DFT results

Crystal	Symmetry	Method	Remark	Largest atomic moment [μB]	Magnetisation [T]	Lead of parallel spins over the best other order [meV per magnetic atom]
triclinic MnO$_{56}$P$_{16}$W$_7$	P$\bar{1}$	r2SCAN+U	the magnetic order is undecided	4.18	0.19	0.0